Computed values

Crystal & System & Method & Remark & C-O separation at the saddle point for the dissociating bond [Å] & abs(ν$_{imag}$) at the TS, rigid slab [1/cm] & net Bader charge of the adsorbate at the transition state [e] & Zero-point energy correction to the forward activation energy [eV] \\
\hline
CH$_3$OH(ads) → CH$_3$(ads) + OH(ads) on Ru(0001) at a p-cymene precoverage of 0.6 nm⁻² & 1.59 nm² cell, cymene: p-cymene & rev-vdW-DF2 & - & 2.21 & 432 & -0.38 & -0.17 \\
the reaction HCHO* → CH2* + O* on Mo(110) precovered with 4.5 N(CH3)2 per nm² & 1.12 nm² cell & rev-vdW-DF2 & the layer rearranges into a higher form than its reference, and a lower one may exist & 1.87 & 598 & -1.25 & -0.10 \\